alpha-Al₂O₃, nearest-neighbor Ca(Al)–V(O) pair, charge 0, spin 1/2, about C1 symmetry, nucleus: O with 4 Al at 1.87 to 1.98 Å, 3.28 Å from the atom with the most spin / HSE06 / local p-channel spin population (PAW-sphere projection): 0.028 electrons